Simulation summary

clean Ge(100)-p(2×2) surface with asymmetric dimers, surface Ge atom (bonded to 4 Ge, and to Al of the adsorbate; 1.9 Å below the adsorbate-free surface's top heavy atom) beside the adsorbed product of the step AlMe2* → AlMe* + Me* (earlier: AlMe3 monomer dissociates at its bond to Me), coverage 0.78 × 10¹⁴ cm⁻²; r²SCAN on r²SCAN+rVV10 geometries (remark: the product may have lower forms); Bader charge of Ge (ground state) -0.22 e; Bader charge of Ge (with the core hole, counting its charge) -0.54 e